DFT results

r²SCAN+U run on perovskite manganese metatitanate finished: elastic constant (C11) = 371 GPa, elastic constant (C12) = 126 GPa, elastic constant (C13) = 155 GPa, elastic constant (C22) = 359 GPa, elastic constant (C23) = 114 GPa, elastic constant (C33) = 333 GPa